Computed values

La3ZnO (Imma) was studied in r2SCAN, where its cell length a equals 7.209 Å, its b lattice parameter equals 10.07 Å and its length of lattice vector c equals 6.949 Å.
Within PET-OMat-S (machine-learned potential), SrScAgSSe2 (Cmcm) is found to have a modulus of rigidity (Hill average) of 26.65 GPa, an E_Hill of 68.14 GPa, a highest zone-center phonon frequency of the computed cell of 272.1 cm⁻¹, a ν (Hill average) of 0.278, a longitudinal sound velocity vl (polycrystalline) of 4.123 km s⁻¹ and a S-wave velocity of the polycrystalline material of 2.285 km s⁻¹.
Within r2SCAN, the (101) CaTaGe surface (P4/nmm) (10.8 Å thin film) is found to have a surface energy σ of 1.7 J/m^2.
A neutral tellurium-on-selenium antisite (TeSe) (site 1 of 2) in PtSeTe (P-3m1) (cell size N_atoms = 36) was studied in HSE06+D3(BJ), where its DOS within ~0.4 eV of EF equals 0.277 states/eV per atom.
A neutral strontium-site vacancy (VSr) in Sr2PtAuN (P4/mmm) (30-atom host supercell, chemical potentials taken from the elemental phases) was studied in PET-OMat-S (machine-learned potential), where its E_form equals 2.3 eV.
A substitutional phosphorus impurity at the bismuth site (PBi) in indium bismuthide (P4/nmm) (with 25% phosphorus) was studied in vdW-DF-cx, where its DOS within ~0.4 eV of EF equals 0.388 states/eV per atom.
the (100) UFe4Sn2 surface (P4_2/mnm) (3.5 Å thin film) was studied in PBEsol, where its E_vac − EF equals 4.3 eV.
A (101) slab of Ti3TaMn2 (thickness t ≈ 11 Å (ordered-cell indices)) was studied in r2SCAN (remark: doubtful), where its E_vac − EF equals 3.8 eV.
Pt3Pd7 (P-1) was studied in HSE06, where its DOS within ~0.4 eV of EF equals 1.213 states/eV per atom.
Within r2SCAN, ZrWN (P4/nmm) is found to have a cell length a of 3.010 Å and a length of lattice vector c of 9.585 Å.
A substitutional tin impurity at the indium site (SnIn) in LaInAl (P31m) (sublattice concentration 1/9) was studied in r²SCAN+SOC, where its DOS within ~0.4 eV of EF equals 0.546 states/eV per atom.
V4CrIr5 (P4/mmm) was studied in PBEsol+DMFT, where its largest lasting magnetic moment of any d shell in the paramagnetic regime equals 0.639 μB, its largest instantaneous d-electron local moment equals 2.161 μB and its quasi-particle mass in units of the bare band mass equals 1.308.
A substitutional copper impurity at the tin site (CuSn) in L12 Pt3Sn (Pm-3m) (with 12.5% copper) was studied in LDA, where its DOS within ~0.4 eV of EF equals 0.517 states/eV per atom.
A substitutional aluminum impurity at the silver site (AlAg) in delafossite silver indium oxide (R-3m) (sublattice concentration 1/16) was studied in OFR2 (remark: doubtful: it includes the strain energy of another functional's geometry), where its energy of substitution equals -1.5 eV.
A neutral cadmium-site vacancy (VCd) (site 6 of 6) in ordered Cd0.75Hg0.25S (P1) (32-atom host supercell, chemical potentials taken from the elemental phases) was studied in PBEsol, where its E_form equals 3.9 eV.
Within r²SCAN+D3(BJ)-ATM, the (10-10) Mg5Bi surface (R32) (9.6 Å thin film) is found to have a calculated band gap of 0.0 eV.